DFT results

An O atom (neighbours Ga at 1.94 Å (which has 4 O), Zn at 2.05 Å (4 O), In at 2.20 Å (6 O), In at 2.22 Å (5 O); 2.48 Å from the defect) at an O vacancy holding one H (charge -1; as H on metal; the missing O was bonded to 1 In and 2 Ga; nearest metals In at 1.8 Å, Ga at 1.8 Å, Ga at 2.4 Å, Zn at 2.8 Å and In at 2.9 Å) in amorphous 2:3:1 indium-gallium-zinc oxide was studied in r2SCAN (remark: not checked against measurements; a learned potential made the glass; metals trap two of the electrons, and in HSE06 such forms are almost never as stable as charge +1; without the cell's charged background, about 0.2 eV higher per unit of positive charge; with the core hole its sign may differ), where its initial-state O 1s core-level binding energy shift relative to the O average in the defect-free film equals -0.45 eV and its initial-state contribution to the O 1s binding energy shift, referenced to the same atom with no defect present equals -0.53 eV.
An O atom (bonded to 4 Ga; 2.84 Å from the defect) at an O vacancy holding one H (charge +1; as H on metal; the missing O was bonded to 1 In and 2 Ga; nearest metals Ga at 1.9 Å, Ga at 1.9 Å, In at 2.4 Å, In at 3.4 Å and Ga at 3.5 Å) in a-InGaO (In:Ga = 1:1) was studied in r2SCAN (remark: not checked against measurements; a learned potential made the glass; without the cell's charged background, about 0.2 eV higher per unit of positive charge; with the core hole its sign may differ), where its initial-state O 1s core-level binding energy shift relative to the O average in the defect-free film equals 0.71 eV and its initial-state contribution to the O 1s binding energy shift, referenced to the same atom with no defect present equals 0.15 eV.
An O atom (bonded to 3 In; 2.72 Å from the defect) at interstitial H (charge -1; as H on metal; nearest metals In at 1.9 Å, In at 1.9 Å, In at 2.4 Å, In at 3.1 Å and In at 3.2 Å) in amorphous In-Ga oxide (In:Ga = 3:1) was studied in r2SCAN (remark: not checked against measurements; a learned potential made the glass; usually not the lowest form at this charge; without the cell's charged background, about 0.2 eV higher per unit of positive charge; with the core hole its sign may differ), where its initial-state O 1s core-level binding energy shift relative to the O average in the defect-free film equals -0.05 eV and its initial-state contribution to the O 1s binding energy shift, referenced to the same atom with no defect present equals 0.04 eV.
Within r2SCAN, an O atom (bonded to 4 In; 2.45 Å from the defect) at an O vacancy (charge +2; the missing O was bonded to 3 In and 1 Zn; nearest metals In at 2.2 Å, In at 2.3 Å, Zn at 2.7 Å, In at 2.7 Å and In at 3.4 Å) in a-InZnO (In:Zn = 5:1) (remark: not checked against measurements; a learned potential made the glass; without the cell's charged background, about 0.2 eV higher per unit of positive charge; with the core hole its sign may differ) is found to have an initial-state O 1s core-level binding energy shift relative to the O average in the defect-free film of 0.02 eV and an initial-state contribution to the O 1s binding energy shift, referenced to the same atom with no defect present of 0.24 eV.
Within r2SCAN, an O atom (bonded to 2 Ga and 1 Zn; 3.90 Å from the defect) at interstitial H (charge -1; as H on metal; nearest metals Ga at 1.7 Å, Zn at 1.8 Å, Ga at 2.2 Å, Zn at 3.0 Å and Ga at 3.1 Å) in a-GaZnO (Ga:Zn = 2:1) (remark: not checked against measurements; a learned potential made the glass; usually not the lowest form at this charge; without the cell's charged background, about 0.2 eV higher per unit of positive charge; with the core hole its sign may differ) is found to have an initial-state O 1s core-level binding energy shift relative to the O average in the defect-free film of -0.07 eV and an initial-state contribution to the O 1s binding energy shift, referenced to the same atom with no defect present of -0.11 eV.
Within r2SCAN, an O atom (bonded to 4 Zn; 2.75 Å from the defect) at an O vacancy (charge +2; the missing O was bonded to 2 In and 2 Zn; nearest metals Zn at 2.3 Å, Zn at 2.4 Å, In at 2.4 Å, In at 2.7 Å and Zn at 2.9 Å) in a-InZnO (In:Zn = 1:5) (remark: not checked against measurements; a learned potential made the glass; without the cell's charged background, about 0.2 eV higher per unit of positive charge; with the core hole its sign may differ) is found to have an initial-state O 1s core-level binding energy shift relative to the O average in the defect-free film of 0.39 eV and an initial-state contribution to the O 1s binding energy shift, referenced to the same atom with no defect present of 0.51 eV.
An O atom (bonded to 1 In, 1 Ga and 2 Zn; 3.88 Å from the defect) at interstitial H (charge +1; as a hydroxyl; nearest metals Ga at 2.3 Å, Zn at 2.4 Å, Zn at 2.5 Å, Zn at 2.7 Å and Ga at 2.9 Å) in amorphous 1:3:2 indium-gallium-zinc oxide was studied in r2SCAN (remark: not checked against measurements; a learned potential made the glass; includes a lasting rearrangement of the glass; without the cell's charged background, about 0.2 eV higher per unit of positive charge; with the core hole its sign may differ), where its initial-state O 1s core-level binding energy shift relative to the O average in the defect-free film equals 0.47 eV and its initial-state contribution to the O 1s binding energy shift, referenced to the same atom with no defect present equals -0.11 eV.
An O atom (bonded to 3 In; 2.68 Å from the defect) at an O vacancy holding one H (charge +1; as H on metal; the missing O was bonded to 4 In; nearest metals In at 2.3 Å, In at 2.4 Å, In at 2.5 Å, In at 2.6 Å and In at 3.5 Å) in glassy In2O3 was studied in r2SCAN (remark: not checked against measurements; a learned potential made the glass; without the cell's charged background, about 0.2 eV higher per unit of positive charge; with the core hole its sign may differ), where its initial-state O 1s core-level binding energy shift relative to the O average in the defect-free film equals -0.28 eV and its initial-state contribution to the O 1s binding energy shift, referenced to the same atom with no defect present equals 0.18 eV.
An O atom (bonded to 4 In; 3.96 Å from the defect) at interstitial H (charge -1; as H on metal; nearest metals Zn at 1.7 Å, In at 2.1 Å, In at 3.0 Å, Zn at 3.3 Å and In at 3.9 Å) in a-InZnO (In:Zn = 2:1) was studied in r2SCAN (remark: not checked against measurements; a learned potential made the glass; usually not the lowest form at this charge; without the cell's charged background, about 0.2 eV higher per unit of positive charge; with the core hole its sign may differ), where its initial-state O 1s core-level binding energy shift relative to the O average in the defect-free film equals -0.09 eV and its initial-state contribution to the O 1s binding energy shift, referenced to the same atom with no defect present equals -0.07 eV.
An O atom (bonded to 2 In and 2 Zn; 2.97 Å from the defect) at an O vacancy (charge +2; the missing O was bonded to 2 In and 2 Zn; nearest metals Zn at 2.1 Å, Zn at 2.3 Å, In at 2.4 Å, In at 2.4 Å and Zn at 2.8 Å) in amorphous In-Zn oxide (In:Zn = 1:2) was studied in r2SCAN (remark: not checked against measurements; a learned potential made the glass; includes a lasting rearrangement of the glass; without the cell's charged background, about 0.2 eV higher per unit of positive charge; with the core hole its sign may differ), where its initial-state O 1s core-level binding energy shift relative to the O average in the defect-free film equals 0.11 eV and its initial-state contribution to the O 1s binding energy shift, referenced to the same atom with no defect present equals 0.25 eV.
An O atom (bonded to 2 In and 2 Ga; 3.54 Å from the defect) at interstitial H (charge -1; as H on metal; nearest metals In at 1.8 Å, In at 2.0 Å, In at 2.1 Å, Ga at 3.2 Å and In at 3.5 Å) in a-InGaO (In:Ga = 2:1) was studied in r2SCAN (remark: not checked against measurements; a learned potential made the glass; usually not the lowest form at this charge; without the cell's charged background, about 0.2 eV higher per unit of positive charge; with the core hole its sign may differ), where its initial-state O 1s core-level binding energy shift relative to the O average in the defect-free film equals 0.85 eV and its initial-state contribution to the O 1s binding energy shift, referenced to the same atom with no defect present equals 0.29 eV.
Within r2SCAN, an O atom (bonded to 2 In and 2 Zn; 2.86 Å from the defect) at an O vacancy with one H 2.1 Å away (charge -1; as H on metal; the missing O was bonded to 2 In, 1 Ga and 1 Zn; the metals nearest to the vacant site are In at 1.3 Å, In at 2.1 Å, Ga at 2.3 Å, Zn at 2.7 Å and Ga at 3.4 Å) in amorphous InGaZnO4 (cooled at 3 K/ps) (remark: not checked against measurements; a learned potential made the glass; metals trap two of the electrons, and in HSE06 such forms are almost never as stable as charge +1; without the cell's charged background, about 0.2 eV higher per unit of positive charge; with the core hole its sign may differ) is found to have an initial-state O 1s core-level binding energy shift relative to the O average in the defect-free film of -0.47 eV and an initial-state contribution to the O 1s binding energy shift, referenced to the same atom with no defect present of 0.01 eV.
An O atom (bonded to 3 Ga; 3.01 Å from the defect) at interstitial H (charge +1; as a hydroxyl; nearest metals Ga at 2.4 Å, Ga at 2.5 Å, Ga at 2.7 Å, Ga at 3.1 Å and Ga at 3.4 Å) in a-GaZnO (Ga:Zn = 5:1) was studied in r2SCAN (remark: not checked against measurements; a learned potential made the glass; includes a lasting rearrangement of the glass; without the cell's charged background, about 0.2 eV higher per unit of positive charge; with the core hole its sign may differ), where its initial-state O 1s core-level binding energy shift relative to the O average in the defect-free film equals 0.44 eV and its initial-state contribution to the O 1s binding energy shift, referenced to the same atom with no defect present equals 0.25 eV.
An O atom (bonded to 2 In and 2 Zn; 3.69 Å from the defect) at an O vacancy (charge +2; the missing O was bonded to 1 In, 2 Ga and 1 Zn; nearest metals Zn at 2.2 Å, Ga at 2.3 Å, Ga at 2.4 Å, In at 2.5 Å and Zn at 3.4 Å) in amorphous In-Ga-Zn oxide (In:Ga:Zn = 3:1:2) was studied in r2SCAN (remark: not checked against measurements; a learned potential made the glass; without the cell's charged background, about 0.2 eV higher per unit of positive charge; with the core hole its sign may differ), where its initial-state O 1s core-level binding energy shift relative to the O average in the defect-free film equals 0.17 eV and its initial-state contribution to the O 1s binding energy shift, referenced to the same atom with no defect present equals 0.03 eV.
Within r2SCAN, an O atom (bonded to 3 Ga and 1 Zn; 3.47 Å from the defect) at an O vacancy (charge +2; the missing O was bonded to 2 Ga and 1 Zn; nearest metals Zn at 1.6 Å, Ga at 2.2 Å, Ga at 2.6 Å, Zn at 3.2 Å and Ga at 3.3 Å) in a-GaZnO (Ga:Zn = 1:1) (remark: not checked against measurements; a learned potential made the glass; includes a lasting rearrangement of the glass; without the cell's charged background, about 0.2 eV higher per unit of positive charge; with the core hole its sign may differ) is found to have an initial-state O 1s core-level binding energy shift relative to the O average in the defect-free film of 1.18 eV and an initial-state contribution to the O 1s binding energy shift, referenced to the same atom with no defect present of -0.07 eV.
An O atom (bonded to 1 In, 1 Ga and 1 Zn; 3.03 Å from the defect) at an O vacancy holding one H (charge +1; as H on metal; the missing O was bonded to 1 In and 2 Ga; nearest metals Ga at 1.6 Å, Ga at 2.8 Å, In at 2.8 Å, In at 2.9 Å and Zn at 3.2 Å) in amorphous In-Ga-Zn oxide (In:Ga:Zn = 1:2:1) was studied in r2SCAN (remark: not checked against measurements; a learned potential made the glass; without the cell's charged background, about 0.2 eV higher per unit of positive charge; with the core hole its sign may differ), where its initial-state O 1s core-level binding energy shift relative to the O average in the defect-free film equals 0.25 eV and its initial-state contribution to the O 1s binding energy shift, referenced to the same atom with no defect present equals 0.15 eV.
An O atom (bonded to 1 In, 1 Ga and 1 Zn; 3.94 Å from the defect) at an O vacancy holding one H (charge -1; as H on metal; the missing O was bonded to 1 In, 1 Ga and 1 Zn; nearest metals Zn at 1.9 Å, Ga at 1.9 Å, In at 2.2 Å, Ga at 3.2 Å and In at 3.7 Å) in amorphous 3:2:1 indium-gallium-zinc oxide was studied in r2SCAN (remark: not checked against measurements; a learned potential made the glass; metals trap two of the electrons, and in HSE06 such forms are almost never as stable as charge +1; without the cell's charged background, about 0.2 eV higher per unit of positive charge; with the core hole its sign may differ), where its initial-state O 1s core-level binding energy shift relative to the O average in the defect-free film equals 0.20 eV and its initial-state contribution to the O 1s binding energy shift, referenced to the same atom with no defect present equals -0.20 eV.
Within r2SCAN, an O atom (bonded to 1 In, 1 Ga and 2 Zn; 2.68 Å from the defect) at an O vacancy holding one H (charge -1; as H on metal; the missing O was bonded to 2 In and 2 Zn; nearest metals Zn at 1.8 Å, In at 1.9 Å, In at 1.9 Å, Zn at 2.5 Å and Zn at 3.1 Å) in amorphous 5:1:6 indium-gallium-zinc oxide (remark: not checked against measurements; a learned potential made the glass; the structure isn't a minimum in HSE06; metals trap two of the electrons, and in HSE06 such forms are almost never as stable as charge +1; without the cell's charged background, about 0.2 eV higher per unit of positive charge; with the core hole its sign may differ) is found to have an initial-state O 1s core-level binding energy shift relative to the O average in the defect-free film of 0.71 eV and an initial-state contribution to the O 1s binding energy shift, referenced to the same atom with no defect present of 0.33 eV.
An O atom (bonded to 2 In and 2 Zn; to 2 In and 1 Zn without the defect; 3.45 Å from the defect) at interstitial H (charge -1; as H on metal; nearest metals Ga at 1.6 Å, In at 2.1 Å, In at 2.9 Å, Zn at 3.4 Å and Ga at 3.7 Å) in amorphous 2:1:3 indium-gallium-zinc oxide was studied in r2SCAN (remark: not checked against measurements; a learned potential made the glass; usually not the lowest form at this charge; includes a lasting rearrangement of the glass; without the cell's charged background, about 0.2 eV higher per unit of positive charge; with the core hole its sign may differ), where its initial-state O 1s core-level binding energy shift relative to the O average in the defect-free film equals 0.57 eV and its initial-state contribution to the O 1s binding energy shift, referenced to the same atom with no defect present equals 0.32 eV.
An O atom (bonded to 1 In and 3 Ga; to 1 In and 2 Ga without the defect; 2.90 Å from the defect) at an O vacancy holding one H (charge -1; as H on metal; the missing O was bonded to 2 Ga; nearest metals Ga at 1.9 Å, Ga at 2.3 Å, Zn at 2.6 Å, Ga at 2.9 Å and Zn at 3.0 Å) in amorphous 1:4:1 indium-gallium-zinc oxide was studied in r2SCAN (remark: not checked against measurements; a learned potential made the glass; metals trap two of the electrons, and in HSE06 such forms are almost never as stable as charge +1; without the cell's charged background, about 0.2 eV higher per unit of positive charge; with the core hole its sign may differ), where its initial-state O 1s core-level binding energy shift relative to the O average in the defect-free film equals 0.09 eV and its initial-state contribution to the O 1s binding energy shift, referenced to the same atom with no defect present equals 0.03 eV.
An O atom (bonded to 4 In; 3.38 Å from the defect) at interstitial H (charge +1; as a hydroxyl; nearest metals Zn at 2.5 Å, In at 2.5 Å, Ga at 2.7 Å, In at 2.7 Å and In at 2.9 Å) in amorphous In-Ga-Zn oxide (In:Ga:Zn = 2:1:1) was studied in r2SCAN (remark: not checked against measurements; a learned potential made the glass; includes a lasting rearrangement of the glass; without the cell's charged background, about 0.2 eV higher per unit of positive charge; with the core hole its sign may differ), where its initial-state O 1s core-level binding energy shift relative to the O average in the defect-free film equals 0.10 eV and its initial-state contribution to the O 1s binding energy shift, referenced to the same atom with no defect present equals 0.14 eV.
An O atom (bonded to 1 In and 2 Ga; 3.71 Å from the defect) at interstitial H (charge +1; as a hydroxyl; nearest metals Ga at 2.4 Å, Ga at 2.5 Å, Ga at 2.6 Å, In at 2.8 Å and Ga at 2.8 Å) in a-InGaO (In:Ga = 1:5) was studied in r2SCAN (remark: not checked against measurements; a learned potential made the glass; without the cell's charged background, about 0.2 eV higher per unit of positive charge; with the core hole its sign may differ), where its initial-state O 1s core-level binding energy shift relative to the O average in the defect-free film equals -0.23 eV and its initial-state contribution to the O 1s binding energy shift, referenced to the same atom with no defect present equals 0.14 eV.